[DFT (PBEsol)] hexagonal BaSrMn2O6 (barium strontium manganese oxide) in P-6m2 (remark: not the ground state; doubtful: the cell and its end members may not have kept one structure): E_mix (ref. BaMnO3 and SrMnO3, both P63/mmc) = 11.01 meV per atom